Calculated properties

crystal, case, theory, remark, "activation energy of the defect's diffusivity (charge +1, 100 to 400 °C) [eV]"
hydrogen interstitial (H_i) in amorphous In-Ga oxide with In:Ga = 3:1, sample-averaged, HSE06 + transition-state theory with r²SCAN prefactors, "a learned potential made the glass; the activation energy is too high, to judge by measurements", 1.22